DFT results

rev-vdW-DF2 gives a freestanding sheet of vanadium(IV) telluride (VTe2) (two layers, turned 180°, Te over Te) a net spin moment of 0.32 μB/atom.
rev-vdW-DF2 predicts that a freestanding sheet of cobalt(IV) oxide (CoO2) (two layers, parallel, O over Co) has a net spin moment of 0.30 μB/atom.